Simulation summary

* HfS6Se2Sn3, two-dimensional (2D) nanosheet: HSE06 ionization energy 6.8 eV